First-principles data

Task: estimate the DFT-r2SCAN result for the (100) surface plane of tetragonal BaAgGa3 in I4mm (9.0 Å film) (remark: doubtful).
Answer: DOS near EF (about ±0.2 eV) 0.584 states/eV per atom

Q: What does optB88-vdW give for the (010) surface plane of orthorhombic elemental manganese in Cmcm (13.7 Å film)?
A: The DOS near EF (about ±0.2 eV) is 1.393 states/eV per atom.